compound & symmetry & case & method & remark & result & measured \\
\hline
gaseous Ir(OAc) & - & name: (acetato)iridium & ωB97M-V//ωB97X-D3(BJ) & a ground state's spin is unsure & anion energy change on relaxation from the neutral geometry (with rearrangement) -0.38 eV & - \\
N + Ru system (two neutral atoms in free space) & - & state: lowest found, energy reference: free atoms & scalar-relativistic MP2 & not checked against measurements; far from CCSD(T), as second order isn't enough & potential energy of interaction with the atoms 1.4 Å apart -5.292 eV & - \\
hydroxylated monoclinic-phase ZrO$_{2}$ (001), bridging OH site density 7.5 per nm² & - & reaction O-H* + O-Hf(NEtMe)3* → (O)2Hf(NEtMe)2* + HNEtMe (later ligand exchange; following O-H* + Hf(NEtMe)4 → O-Hf(NEtMe)3* + HNEtMe; the grafted Hf is bonded to two O and one OH of the surface), periodic surface cell, 1.07 nm² & transition-state theory on ωB97M-V//r2SCAN+rVV10 & r2SCAN+rVV10 missed its lab check on barriers & log10 of the rate constant in s⁻¹ at 100 °C 6.6; log10 of the rate constant in s⁻¹ at 200 °C 7.9; log10 of the rate constant in s⁻¹ at 300 °C 8.8; log10 of the rate constant in s⁻¹ at 400 °C 9.4 & - \\
the aqueous cleavage of the Si-Si bond of Si(SiH3)(SnH3)(OH)-SiH3 (a cluster model of SiGeSn) by HF & - & 3 further explicit waters, etchant at 1 mol/L, associative path & ωB97M-V/SMD//B3LYP-D4 & this method missed its lab check; a structure keeps a stray imaginary mode & gas-phase electronic energy term in the Gibbs free energy barrier ΔG‡ at 25 °C 78.5 kJ/mol; continuum solvation contribution to the Gibbs energy of activation at 25 °C -39.1 kJ/mol; zero-point vibrational energy (ZPVE) contribution to the Gibbs energy of activation at 25 °C 2.8 kJ/mol; thermal enthalpy correction to ΔG‡ (excluding ZPE) at 25 °C 0.1 kJ/mol; entropic barrier −TΔS‡ at 25 °C 51.8 kJ/mol & - \\
InGaZnO$_{4}$ quenched into the amorphous state at 3 K ps⁻¹ & - & O atom (bonded to 1 In and 2 Ga; 3.52 Å from the defect) at an O vacancy holding one H (charge -1; as H on metal; the missing O was bonded to 2 In and 1 Zn; nearest metals Zn at 1.4 Å, Ga at 1.5 Å, In at 2.4 Å, Zn at 2.9 Å and Zn at 3.5 Å) & r2SCAN meta-GGA & such values missed their lab check; a learned potential made the glass; metals trap two of the electrons, and in HSE06 such forms are almost never as stable as charge +1 & ¹⁷O C_Q 5.83 MHz; quadrupolar asymmetry parameter η$_{Q}$ 0.58 & - \\
(10$\bar{1}$5) hexagonal ruthenium metal surface & P6$_{3}$/mmc & outer planes as cut: Ru/Ru/Ru/Ru at depths of 0.0/0.1/0.8/0.9 Å & RPBE//rev-vdW-DF2 & not checked against measurements & vacuum work function 4.41 eV & Ru (hexagonal close packed, P63/mmc): work function = 4.71 eV \\
amorphous In-Ga oxide (In:Ga = 3:1) & - & In atom (bonded to 5 O; 3.83 Å from the defect) at an O vacancy holding two H (charge 0; as two H on metals; the missing O was bonded to 1 In and 2 Ga; nearest metals Ga at 1.9 Å, Ga at 2.0 Å, In at 2.3 Å, In at 3.2 Å and Ga at 3.2 Å) & HSE06 on r2SCAN geometries & such values missed their lab check, which had only other elements; a learned potential made the glass & C_Q(¹¹⁵In) 261 MHz & - \\
unsupported 8-cation-layer HfO$_{2}$ (100) slab cleaved from the tetragonal P42/nmc phase & - & indexing cell 3.6 Å × 3.6 Å × 5.2 Å, NH$_{3}$ uptake of 1 per 37 Å² per side & r2SCAN on r2SCAN+rVV10 geometries & not checked against measurements; it may have no barrier to the lower form; only metastable & surface energy per unit area (mean of both faces, relative to the crystal and free NH3 at 0 K) 1.03 J/m²; relative energy ΔE taking the bulk m-phase (P21/c) and isolated NH$_{3}$ at 0 K as zero 442.5 meV per cation & - \\
2H-MoTe2 & P63/mmc & interstitial Mg & DD-RSH-CAM & a further charge may be stable; a lower state may be missing; this method missed its lab check & most positive stable charge 2 e; lower limit of the stable charge states 0.00 e & - \\
gaseous Fe(C4H6)(CO) & - & name: (butadiene)(carbonyl)iron & r2SCAN-D4//ωB97X-D3(BJ) & not checked against measurements & vertical IE 7.33 eV; adiabatic ionisation potential (AIP) 6.93 eV; EA (vertical) 0.52 eV; VDE (anion) 1.65 eV & - \\
an O vacancy with added F near the interface of SiO2 on Si0.75Ge0.25(001) strained to Si & - & 1.8 Å into the amorphous SiO2 from interface 1 & r2SCAN meta-GGA & one site in one model; not checked against measurements & F binding energy at fixed charge state q = 0 (free-atom reference, positive = bound) 4.55 eV; binding energy with respect to free atomic fluorine for a mid-gap Fermi level in Si$_{0.75}$Ge$_{0.25}$ (positive means favourable) 4.55 eV; binding energy relative to an isolated F atom with the Fermi level at the conduction band minimum of Si$_{0.75}$Ge$_{0.25}$ (positive = bound) 4.60 eV & - \\
CH$_{3}$CH$_{2}$CHCH$_{2}$* -> CH$_{3}$CH$_{2}$CHCH* + H* on PtSi(011) with Si termination, in the b < a < c setting & - & - & harmonic transition-state theory on optB88-vdW//rev-vdW-DF2 & the same calculation in rev-vdW-DF2 missed its lab check on barriers & log10 of the rate constant of the forward reaction in s⁻¹ at 200 °C -3.4; log10 of the rate constant of the forward reaction in s⁻¹ at 300 °C -0.5; log10 of the rate constant of the forward reaction in s⁻¹ at 400 °C 1.5; log10 of the backward rate constant in site⁻¹ s⁻¹ at 300 °C and unit coverages -0.4; log10 of the reactive sticking coefficient at 300 °C -3.2 & - \\
gaseous MoCl5(SMe) & - & name: pentachloro(methanethiolato)molybdenum & ωB97M-V without VV10//ωB97X-D3(BJ) & spin-contaminated & permanent dipole moment (PDM) 3.34 D & - \\
sublimation 1/2 Zr2(NMe2)8(s) → ZrC8H24N4(g) & - & hypothetical C2/c molecular crystal with 2 formula units in the primitive cell, packing taken from the Hf analog & r2SCAN+rVV10//rev-vdW-DF2 & the same calculation in rev-vdW-DF2 missed its lab check on differences between like compounds & static sublimation energy without vibrational contributions 121.4 kJ/mol; subl. enthalpy (298 K) 115.2 kJ/mol & - \\
amorphous indium-gallium oxide (2:1 In:Ga) & - & O atom (neighbours Ga at 1.90 Å (which has 4 O), In at 2.09 Å (5 O), Ga at 2.15 Å (4 O), In at 2.48 Å (6 O); 2.28 Å from the defect) at an O vacancy (charge +1; the missing O was bonded to 2 In and 2 Ga; nearest metals Ga at 1.8 Å, Ga at 1.9 Å, In at 2.6 Å, In at 2.9 Å and Ga at 3.4 Å) & HSE06 on r2SCAN geometries & a learned potential made the glass; this form is never the stable one in HSE06 & s-projected atomic spin population (PAW sphere) 0.006 electrons; on-site p spin magnetisation within the PAW radius 0.054 electrons & - \\
aluminum nitride & - & substitutional vanadium on the Al site & DD-RSH-CAM & this method missed its lab check on levels & spectral width of the emission at T = 300 K (e⁻ capture, initial q = +1) 0.73 eV & - \\